an extra S atom in amorphous Ta36Si14N50, in one cell, at the most stable site, with nearby atoms Ta 2.43, Ta 2.48, Ta 2.50, Ta 2.64 Å away; r2SCAN (remark: a most stable site has a host atom moved to another place, and a lower one may have been missed; a learned potential made the glass); ν_min of the three S modes (host fixed) 265 cm-1; second-highest of the three vibrational frequencies of S in the frozen host 329 cm-1; highest of the three S vibrational frequencies with host atoms fixed 377 cm-1
subsurface S interstitial in Ru(101̄1), 1.5 S atoms/nm², most stable site 2.15 to 4.3 Å deep; rev-vdW-DF2 (remark: a host atom moved far off its site); S local vibrational mode (LVM) frequency, lowest of three, host frozen 269 cm-1; S vibrational frequency (second highest of three modes, frozen lattice) 293 cm-1; highest of the three vibrational frequencies of S (host atoms fixed) 451 cm-1